According to r²SCAN+rVV10, a (110)-oriented SnHgAg2Se3S surface [Cm] has a surface energy of 0.4 J/m2. At the DFT-r2SCAN level, a (21-32)-oriented Ru3Nb2Mg surface [P-3m1] shows a surface energy of 2.7 J/m2. According to r²SCAN+rVV10, a (001)-oriented HgAg2SiTe2Se2 surface [C2] has a surface energy of 0.4 J/m2. According to r²SCAN+rVV10, the (0001) surface of Lu2CTe [P63/mmc] has a surface energy of 1.2 J/m2. According to DFT-r2SCAN, a (110)-oriented MgSr2TeO6 surface [C2/m] has a surface energy of 1.4 J/m2. At the DFT-r2SCAN level, a (011)-oriented Ni4Mn2Zr3 surface [P-1] shows a surface energy of 2.1 J/m2. According to DFT-PBEsol, a (101)-oriented ScO surface [Pmmn] has a surface energy of 0.9 J/m2. At the r²SCAN+U+rVV10 level, a (211)-oriented perovskite VNdO3 surface shows a surface energy of 1.7 J/m2. According to DFT-r2SCAN, a (021)-oriented AlZn2Ti2 surface [Cmmm] has a surface energy of 1.8 J/m2. At the DFT-r2SCAN level, a (011)-oriented VGa2O4 surface [Imma] shows a surface energy of 0.8 J/m2. At the DFT-r2SCAN level, a (311)-oriented Al2RhLi surface [Fm-3m] shows a surface energy of 1.7 J/m2. According to r²SCAN+rVV10, a (012)-oriented NbThGe2 surface [Pnma] has a surface energy of 1.6 J/m2. At the DFT-r2SCAN level, a (130)-oriented CuSm2RbSe4 surface [Cmcm] shows a surface energy of 0.4 J/m2. According to r²SCAN+rVV10, a (12-32)-oriented UCsF6 surface [R-3] has a surface energy of 0.2 J/m2. At the DFT-r2SCAN level, a (110)-oriented InZr3C surface [Pm-3m] shows a surface energy of 2.1 J/m2. At the DFT-r2SCAN level, a (100)-oriented Ga8CoY2 surface [P4/mmm] (no spin) shows a surface energy of 1.1 J/m2. At the DFT-r2SCAN level, a (100)-oriented Nb2MnMg2O8 surface [C2/c] shows a surface energy of 1.1 J/m2. At the DFT-r2SCAN level, a (102)-oriented ordered In0.5Al0.5Bi surface [I-42d] shows a surface energy of 0.4 J/m2. At the DFT-r2SCAN level, a (010)-oriented Zn2MgO3 surface [Imm2] shows a surface energy of 1.2 J/m2. At the DFT-r2SCAN level, a (110)-oriented GaScCa2O5 surface [Ima2] (remark: may be polar) shows a surface energy of 1.5 J/m2. At the DFT-r2SCAN level, a (331)-oriented PtCo7Si16 surface [Fm-3m] (no spin) shows a surface energy of 1.8 J/m2. At the DFT-r2SCAN level, a (10-14)-oriented MoB3 surface [R-3m] shows a surface energy of 3.2 J/m2. At the DFT-r2SCAN level, a (001)-oriented La2Ba2Se5 surface [Cmce] shows a surface energy of 0.6 J/m2. According to DFT-r2SCAN, the (312) surface of Ru2WSi [I4/mmm] (remark: perhaps lowered by a distortion) has a surface energy of 1.5 J/m2. According to r²SCAN+rVV10, the (110) surface of Sr3Sn4Sb [Cmc21] has a surface energy of 0.6 J/m2. At the r²SCAN+U level, a (02-21)-oriented ZrMnO3 surface [R3c] shows a surface energy of 1.6 J/m2. At the r²SCAN+rVV10 level, a (10-1)-oriented CoZr2P surface [P21/m] shows a surface energy of 1.8 J/m2. At the DFT-r2SCAN level, a (310)-oriented Co4Fe5Ge surface [C2/m] shows a surface energy of 2.5 J/m2. According to r²SCAN+rVV10, a (100)-oriented ordered In0.125Ga0.875Sb surface [F-43m] has a surface energy of 0.8 J/m2. At the r²SCAN+rVV10 level, a (3-1-21)-oriented Al2Ca3O6 surface [R3] shows a surface energy of 1.4 J/m2. According to DFT-r2SCAN, a (111)-oriented Nb4O5 surface [P42/nmc] has a surface energy of 1.9 J/m2. At the DFT-r2SCAN level, the (11-23) surface of YCu3S3 [R-3] shows a surface energy of 0.4 J/m2.